Computed values

Task: estimate the a calculation of effective masses (r²SCAN on HSE06's structure, without spin-orbit coupling) result for Lu2CdS4 in Fd-3m.
Answer: energy separation to the next band at the valence band maximum 0.00 eV

In experiments on HfSi2 (Cmcm), the density is 8.03 g/cm³ (theoretical density).
Q: What does r²SCAN give for ZrSi2-type hafnium disilicide?
A: The mass density is 8.02 g cm⁻³, the decomposition energy ΔEd (compound minus competing phases) is 12 meV atom⁻¹, the cohesive energy (E_coh) is 5.82 eV/atom and the electronic DOS g(EF) is 0.21 per eV per atom.

Task: estimate the r²SCAN result for the (001) facet of Ti3Zn2Al2 in I4/mmm.
Answer: E_surf 1.4 J/m^2

Task: estimate the r²SCAN+rVV10 result for the (001) facet of GaPSe2S2 in P222.
Answer: E_surf 0.1 J/m^2

Q: What does r²SCAN give for CuIn2AsS2 in I-4m2?
A: The shear modulus is 27 GPa and the modulus of elasticity in tension is 70 GPa.

Q: What does r²SCAN, quasi-harmonic to first order give for TiAuGa2 in P4/mmm?
A: The mean linear thermal expansion coefficient at 300 K from r2SCAN is 14.5 ppm/°C, the mean linear CTE (300–1000 K, r2SCAN) is 15.1 ppm/°C, the thermodynamic Gruneisen parameter γth at T = 300 K from the r2SCAN meta-GGA is 2.22 and the thermal pressure coefficient αK_T at 300 K calculated with r²SCAN is 5.59 MPa/K.

Q: What does HSE06 give for PbSb2Te4 in R-3m?
A: The theoretical direct gap Eg^dir is 0.48 eV.

Q: What does Meep, on r²SCAN give for Y3Pd2Au3 in P-62m?
A: The wire-grid PER at 248 nm is 24.6 dB and the WGP transmission T (λ = 248 nm) is 44 %.